Simulation summary

| Crystal | Symmetry | System | Functional | Result | expt. |
|---|---|---|---|---|---|
| FeNbSe4 | - | sheet | r2SCAN | work function φ 4.95 eV | - |
| rutile SnO2 | P42/mnm | +1% biaxial strain in the (001) plane | LDA | CBM effective mass 0.16 m_0 | unstrained SnO2 (P42/mnm): electron mass 0.3 m_e (density-of-states) |
| Si3GeO8 | Immm | - | SevenNet-l3i5 (machine-learned potential) | cell volume per atom 8.4 Å3/atom | - |
| EuFe₆Co₆C₆ | R-3m, rhombohedral | - | PBE+U | cell volume per atom 9.7 Å3/atom | - |